Computed values

Sc4TeSe (Cmcm) / rMS-RPBEl / density of electronic states g(E) within roughly 0.4 eV on either side of the Fermi level 0.817 states/eV per atom
Pd2Ge (P31m), Ni substituting for Ge (site 1 of 2), 1 in 9 / r2SCAN+rVV10 / density of electronic states g(E) within roughly 0.4 eV on either side of the Fermi level 0.361 states/eV per atom / near-E_F spin polarization -11.87 % / total magnetic moment per cell 1.722 μ_B / largest single-site spin moment (m_max) 1.219 μ_B
V2MgO4 (Imma), S at the O position (next to 2 Mg and 2 V), 1 in 16 / DFT-PBEsol / density of electronic states g(E) within roughly 0.4 eV on either side of the Fermi level 0.464 states/eV per atom / near-E_F spin polarization 86.35 % / total magnetic moment per cell 16 μ_B / largest single-site spin moment (m_max) 1.793 μ_B
V2TaGe6 (C222), Hf at the vanadium position, 1 in 8 / HISS / density of electronic states g(E) within roughly 0.4 eV on either side of the Fermi level 0.274 states/eV per atom